We ran rev-vdW-DF2 on the AlHF2/Ru(0001) adsorption system (remark: this method missed its lab check on binding energies) and found that its harmonic ΔG_ads at 200 °C, 10 Pa is -1.15 eV, its harmonic ΔG_ads at 300 °C, 10 Pa is -0.90 eV and its harmonic ΔG_ads at 400 °C, 10 Pa is -0.66 eV.
We ran rev-vdW-DF2 on CH3CHNCH3 adsorbed on the Ni/Si termination of NiSi(111) (remark: this method missed its lab check on binding energies) and found that its harmonic ΔG_ads at 200 °C, 10 Pa is -0.78 eV, its harmonic ΔG_ads at 300 °C, 10 Pa is -0.49 eV and its harmonic ΔG_ads at 400 °C, 10 Pa is -0.20 eV.
When CH2NH adsorbed on Si-terminated ZrSi2(021) (axes c < a < b) is calculated with r²SCAN+rVV10//rev-vdW-DF2 (remark: the same calculation in rev-vdW-DF2 missed its lab check on binding energies), the harmonic ΔG_ads at 200 °C, 10 Pa is -0.78 eV, the harmonic ΔG_ads at 300 °C, 10 Pa is -0.50 eV and the harmonic ΔG_ads at 400 °C, 10 Pa is -0.23 eV.
When PH3 adsorbed on Ni-terminated δ-Ni2Si(100) (axes b < a < c) is calculated with r²SCAN+rVV10//rev-vdW-DF2 (remark: the same calculation in rev-vdW-DF2 missed its lab check on binding energies), the harmonic ΔG_ads at 200 °C, 10 Pa is -0.56 eV, the harmonic ΔG_ads at 300 °C, 10 Pa is -0.34 eV and the harmonic ΔG_ads at 400 °C, 10 Pa is -0.13 eV.
We ran r²SCAN+rVV10//rev-vdW-DF2 on cyclo-CH2CH2CH2CH2CHCH adsorbed on Mo(111) (remark: the same calculation in rev-vdW-DF2 missed its lab check on binding energies) and found that its harmonic ΔG_ads at 200 °C, 10 Pa is -0.63 eV, its harmonic ΔG_ads at 300 °C, 10 Pa is -0.35 eV and its harmonic ΔG_ads at 400 °C, 10 Pa is -0.07 eV.
We ran RPBE//rev-vdW-DF2 on CH3 adsorbed on the Co/Si termination of CoSi(100) (remark: the same calculation in rev-vdW-DF2 missed its lab check on binding energies) and found that its harmonic ΔG_ads at 200 °C, 10 Pa is -0.51 eV, its harmonic ΔG_ads at 300 °C, 10 Pa is -0.27 eV and its harmonic ΔG_ads at 400 °C, 10 Pa is -0.02 eV.
We ran r²SCAN+rVV10//rev-vdW-DF2 on CpH adsorbed on Mo/N-terminated β-Mo2N(001) (remark: the same calculation in rev-vdW-DF2 missed its lab check on binding energies) and found that its harmonic ΔG_ads at 200 °C, 10 Pa is -1.61 eV, its harmonic ΔG_ads at 300 °C, 10 Pa is -1.32 eV and its harmonic ΔG_ads at 400 °C, 10 Pa is -1.03 eV.
When the CH3NCH2/Rh(111) adsorption system is calculated with r²SCAN+rVV10//rev-vdW-DF2 (remark: the same calculation in rev-vdW-DF2 missed its lab check on binding energies; the slab's lower magnetic state isn't used), the harmonic ΔG_ads at 200 °C, 10 Pa is -0.67 eV, the harmonic ΔG_ads at 300 °C, 10 Pa is -0.39 eV and the harmonic ΔG_ads at 400 °C, 10 Pa is -0.11 eV.
We ran rev-vdW-DF2 on SiBr2Cl2/TaSi2(10-12) (Si-terminated) (remark: this method missed its lab check on binding energies) and found that its harmonic ΔG_ads at 200 °C, 10 Pa is 0.83 eV, its harmonic ΔG_ads at 300 °C, 10 Pa is 1.09 eV and its harmonic ΔG_ads at 400 °C, 10 Pa is 1.34 eV.
We ran optB88-vdW//rev-vdW-DF2 on the adsorbate cyclo[CH2CH2CH2CHCH] on a RhAl(110) slab with Al and Rh both in the terminating layer (remark: the same calculation in rev-vdW-DF2 missed its lab check on binding energies) and found that its harmonic ΔG_ads at 200 °C, 10 Pa is 0.19 eV, its harmonic ΔG_ads at 300 °C, 10 Pa is 0.46 eV and its harmonic ΔG_ads at 400 °C, 10 Pa is 0.73 eV.
We ran optB88-vdW//rev-vdW-DF2 on CH3Br adsorbed on the Al/Sc termination of Al3Sc(111) (remark: the same calculation in rev-vdW-DF2 missed its lab check on binding energies) and found that its harmonic ΔG_ads at 200 °C, 10 Pa is 0.39 eV, its harmonic ΔG_ads at 300 °C, 10 Pa is 0.60 eV and its harmonic ΔG_ads at 400 °C, 10 Pa is 0.81 eV.
When WOF4 adsorbed on W(110) is calculated with optB88-vdW//rev-vdW-DF2 (remark: the same calculation in rev-vdW-DF2 missed its lab check on binding energies), the harmonic ΔG_ads at 200 °C, 10 Pa is -1.55 eV, the harmonic ΔG_ads at 300 °C, 10 Pa is -1.28 eV and the harmonic ΔG_ads at 400 °C, 10 Pa is -1.01 eV.
We ran r²SCAN+rVV10//rev-vdW-DF2 on HBr* on Si-terminated TiSi2(021) (C49 phase, cell with a < c < b) (remark: the same calculation in rev-vdW-DF2 missed its lab check on binding energies; some starts fell apart, so it may be short-lived) and found that its harmonic ΔG_ads at 200 °C, 10 Pa is 0.75 eV, its harmonic ΔG_ads at 300 °C, 10 Pa is 0.95 eV and its harmonic ΔG_ads at 400 °C, 10 Pa is 1.16 eV.
When an AlBrI2 adsorbate on γ-phase TiAl(110) with Al termination is calculated with r²SCAN+rVV10//rev-vdW-DF2 (remark: the same calculation in rev-vdW-DF2 missed its lab check on binding energies; some starts fell apart, so it may be short-lived; the slab's lower magnetic state isn't used), the harmonic ΔG_ads at 200 °C, 10 Pa is -0.99 eV, the harmonic ΔG_ads at 300 °C, 10 Pa is -0.72 eV and the harmonic ΔG_ads at 400 °C, 10 Pa is -0.45 eV.
We ran rev-vdW-DF2 on the CH4/Co(0001) adsorption system (remark: this method missed its lab check on binding energies) and found that its harmonic ΔG_ads at 200 °C, 10 Pa is 0.67 eV, its harmonic ΔG_ads at 300 °C, 10 Pa is 0.82 eV and its harmonic ΔG_ads at 400 °C, 10 Pa is 0.97 eV.
We ran optB88-vdW//rev-vdW-DF2 on Co(Me-amd)2 adsorbed on Si-terminated CoSi2(111) (Me-amd: N,N'-dimethylacetamidinate) (remark: the same calculation in rev-vdW-DF2 missed its lab check on binding energies) and found that its harmonic ΔG_ads at 200 °C, 10 Pa is -2.13 eV, its harmonic ΔG_ads at 300 °C, 10 Pa is -1.74 eV and its harmonic ΔG_ads at 400 °C, 10 Pa is -1.36 eV.
When the CH3CH2CH2CH3/Ir(111) adsorption system is calculated with rev-vdW-DF2 (remark: this method missed its lab check on binding energies), the harmonic ΔG_ads at 200 °C, 10 Pa is 0.59 eV, the harmonic ΔG_ads at 300 °C, 10 Pa is 0.82 eV and the harmonic ΔG_ads at 400 °C, 10 Pa is 1.05 eV.
We ran rev-vdW-DF2 on the adsorbed C2H4 species on the N-terminated (10-11) facet of ε-phase TaN (remark: this method missed its lab check on binding energies) and found that its harmonic ΔG_ads at 200 °C, 10 Pa is -0.85 eV, its harmonic ΔG_ads at 300 °C, 10 Pa is -0.60 eV and its harmonic ΔG_ads at 400 °C, 10 Pa is -0.35 eV.
We ran optB88-vdW//rev-vdW-DF2 on H2O adsorbed on Al-terminated Al3Ti(110) (remark: the same calculation in rev-vdW-DF2 missed its lab check on binding energies) and found that its harmonic ΔG_ads at 200 °C, 10 Pa is 0.56 eV, its harmonic ΔG_ads at 300 °C, 10 Pa is 0.77 eV and its harmonic ΔG_ads at 400 °C, 10 Pa is 0.98 eV.
We ran optB88-vdW//rev-vdW-DF2 on CH3NCH2 adsorbed on the Si-terminated TiSi(210) surface (b < c < a) (remark: the same calculation in rev-vdW-DF2 missed its lab check on binding energies) and found that its harmonic ΔG_ads at 200 °C, 10 Pa is -0.29 eV, its harmonic ΔG_ads at 300 °C, 10 Pa is -0.01 eV and its harmonic ΔG_ads at 400 °C, 10 Pa is 0.26 eV.
We ran rev-vdW-DF2 on atomic fluorine adsorbed on Al-terminated Al3Ta(110) (remark: this method missed its lab check on binding energies) and found that its harmonic ΔG_ads at 200 °C, 10 Pa is -4.57 eV, its harmonic ΔG_ads at 300 °C, 10 Pa is -4.36 eV and its harmonic ΔG_ads at 400 °C, 10 Pa is -4.15 eV.
We ran r²SCAN+rVV10//rev-vdW-DF2 on HCN* on the Si-terminated RhSi(011) surface (MnP structure type, axes b < a < c) (remark: the same calculation in rev-vdW-DF2 missed its lab check on binding energies) and found that its harmonic ΔG_ads at 200 °C, 10 Pa is 0.06 eV, its harmonic ΔG_ads at 300 °C, 10 Pa is 0.31 eV and its harmonic ΔG_ads at 400 °C, 10 Pa is 0.56 eV.
When NiAl(110) slab with Al/Ni termination carrying adsorbed Al(N(CH3)2)Cl2 is calculated with rev-vdW-DF2 (remark: this method missed its lab check on binding energies), the harmonic ΔG_ads at 200 °C, 10 Pa is -0.76 eV, the harmonic ΔG_ads at 300 °C, 10 Pa is -0.48 eV and the harmonic ΔG_ads at 400 °C, 10 Pa is -0.20 eV.
When CH3CCH adsorbed on Cu(111) is calculated with r²SCAN+rVV10//rev-vdW-DF2 (remark: the same calculation in rev-vdW-DF2 missed its lab check on binding energies), the harmonic ΔG_ads at 200 °C, 10 Pa is -0.55 eV, the harmonic ΔG_ads at 300 °C, 10 Pa is -0.29 eV and the harmonic ΔG_ads at 400 °C, 10 Pa is -0.04 eV.
When SiH3OC(CH3)(CHC(CH3)(O)) adsorbed on Si-terminated PtSi(011) (axes b < a < c) is calculated with optB88-vdW//rev-vdW-DF2 (remark: the same calculation in rev-vdW-DF2 missed its lab check on binding energies; a lower, chelated state may have been missed), the harmonic ΔG_ads at 200 °C, 10 Pa is -1.16 eV, the harmonic ΔG_ads at 300 °C, 10 Pa is -0.86 eV and the harmonic ΔG_ads at 400 °C, 10 Pa is -0.56 eV.
We ran optB88-vdW//rev-vdW-DF2 on HCp adsorbed on the platinum (111) surface (remark: the same calculation in rev-vdW-DF2 missed its lab check on binding energies) and found that its harmonic ΔG_ads at 200 °C, 10 Pa is -0.81 eV, its harmonic ΔG_ads at 300 °C, 10 Pa is -0.51 eV and its harmonic ΔG_ads at 400 °C, 10 Pa is -0.22 eV.
When NO adsorbed on Al/Co-terminated CoAl(110) is calculated with optB88-vdW//rev-vdW-DF2 (remark: the same calculation in rev-vdW-DF2 missed its lab check on binding energies), the harmonic ΔG_ads at 200 °C, 10 Pa is -1.40 eV, the harmonic ΔG_ads at 300 °C, 10 Pa is -1.16 eV and the harmonic ΔG_ads at 400 °C, 10 Pa is -0.91 eV.
When cyclo[C(CH2)CHCHCHCH] adsorbed on Sc/Si-terminated ScSi(010) (axes c < a < b) is calculated with RPBE//rev-vdW-DF2 (remark: the same calculation in rev-vdW-DF2 missed its lab check on binding energies), the harmonic ΔG_ads at 200 °C, 10 Pa is -0.73 eV, the harmonic ΔG_ads at 300 °C, 10 Pa is -0.45 eV and the harmonic ΔG_ads at 400 °C, 10 Pa is -0.19 eV.
When NbI4/NbSi2(10-12) (Si-terminated) is calculated with r²SCAN+rVV10//rev-vdW-DF2 (remark: the same calculation in rev-vdW-DF2 missed its lab check on binding energies; the surface itself rearranges), the harmonic ΔG_ads at 200 °C, 10 Pa is -2.92 eV, the harmonic ΔG_ads at 300 °C, 10 Pa is -2.62 eV and the harmonic ΔG_ads at 400 °C, 10 Pa is -2.33 eV.
We ran r²SCAN+rVV10//rev-vdW-DF2 on Al(CH3)F2 adsorbed on Al/Ir-terminated IrAl(110) (remark: the same calculation in rev-vdW-DF2 missed its lab check on binding energies) and found that its harmonic ΔG_ads at 200 °C, 10 Pa is -0.94 eV, its harmonic ΔG_ads at 300 °C, 10 Pa is -0.66 eV and its harmonic ΔG_ads at 400 °C, 10 Pa is -0.39 eV.
We ran rev-vdW-DF2 on MoF5/Mo5Si3(110) (Si-terminated) (remark: this method missed its lab check on binding energies; some starts fell apart, so it may be short-lived) and found that its harmonic ΔG_ads at 200 °C, 10 Pa is -1.09 eV, its harmonic ΔG_ads at 300 °C, 10 Pa is -0.78 eV and its harmonic ΔG_ads at 400 °C, 10 Pa is -0.48 eV.
When Cu(Me-amd) adsorbed on Al-terminated θ-CuAl2(001) (Me-amd: N,N'-dimethylacetamidinate) is calculated with optB88-vdW//rev-vdW-DF2 (remark: the same calculation in rev-vdW-DF2 missed its lab check on binding energies; some starts fell apart, so it may be short-lived), the harmonic ΔG_ads at 200 °C, 10 Pa is -2.90 eV, the harmonic ΔG_ads at 300 °C, 10 Pa is -2.58 eV and the harmonic ΔG_ads at 400 °C, 10 Pa is -2.28 eV.